First-principles data

Crystal & Symmetry & Theory & Remark & Energy difference ΔE with respect to the C2/m phase [meV atom⁻¹] \\
\hline
iron(III) sulfide (Fe2S3) & P-31c & r²SCAN & doubtful & -26.92 \\
As1 Br1 Te1 & P21/m & RPA@r2SCAN & - & 13.90 \\